First-principles data

According to hybrid DFT (HSE06), CaCuIrLa (Amm2) has a bulk modulus of 62 GPa.
At the DFT (PBEsol) level, Ag5Ti (P4/mmm) shows a bulk modulus of 122 GPa.
Experimentally, ZrO2 (ZrO2 type, 7-coordinated, P21/c) at ambient pressure has a bulk modulus of 210 GPa. At the DFT (PBEsol) level, ZrO2 (P42/nmc) (at 20 GPa) shows a bulk modulus of 289 GPa.
At the DFT (PBEsol) level, AgCu2Ir2 (C2/m) (remark: doubtful: it relaxed to a cell whose proportions differ from the given one's by over 8%) shows a bulk modulus of 218 GPa.
At the DFT (PBEsol) level, AgNbNi2 (P4/mmm) shows a bulk modulus of 177 GPa.
At the DFT (PBEsol) level, K2LaO4Y (P2/m) shows a bulk modulus of 79 GPa.
According to DFT (PBEsol), LaZn4Si3 (P4/mmm) has a bulk modulus of 90 GPa.
At the DFT (PBEsol) level, Cu2GaPt (P4/mmm) shows a bulk modulus of 185 GPa.